crystal  symmetry  system  functional  remark  result
BaTa4O6  P4/mmm  Sr_Ba defect, 1 in 4  vdW-DF2  -  density of states within about 0.4 eV of the Fermi energy 0.210 states/eV per atom
AgNiTe2  R-3m  neutral Te vacancy, 28-atom cell  HSE06 hybrid DFT  -  density of states within about 0.4 eV of the Fermi energy 0.392 states/eV per atom
HfZrTaS6  P312  -  HSE06+D3(BJ)  -  density of states within about 0.4 eV of the Fermi energy 0.336 states/eV per atom
EuCuGa3  I4mm  Si_Ga defect (5-fold site), 1 in 15  DFT (PBEsol)  not the ground state  density of states within about 0.4 eV of the Fermi energy 1.526 states/eV per atom; spin polarization around the Fermi energy 77.97 %; net spin magnetic moment per cell 34.12 Bohr magnetons; maximum local spin moment 6.700 Bohr magnetons